DFT results

- CaLaLuZn (I4/mmm, no. 139): r2SCAN c33 46.54 GPa, c44 24.25 GPa, Poisson's ratio (Voigt–Reuss–Hill average) 0.221, vL (polycrystal) 3.325 km/s, speed of sound (shear waves, polycrystal) 1.989 km/s, elastic Debye temperature θD 208.6 K
- Cr6S (P-31m, no. 162): HSE06 c33 283.7 GPa, c44 95.00 GPa, Poisson's ratio (Voigt–Reuss–Hill average) 0.408, vL (polycrystal) 6.591 km/s, speed of sound (shear waves, polycrystal) 2.600 km/s, elastic Debye temperature θD 385.3 K
- SrPtZnAl2 (I4mm, no. 107): PBEsol c33 116.8 GPa, c44 42.77 GPa, ħω_p (directional average) 5.438 eV, ωp (basal plane) 5.861 eV, intraband plasma energy for polarisation parallel to the c axis 4.475 eV, direction-averaged ρλ 11.35 10⁻¹⁶ Ω m²
- Sc6Sn2O (P-3m1): PBEsol c33 161.1 GPa, c44 55.35 GPa, Poisson's ratio (Voigt–Reuss–Hill average) 0.247, vL (polycrystal) 5.627 km/s, speed of sound (shear waves, polycrystal) 3.260 km/s, elastic Debye temperature θD 402.2 K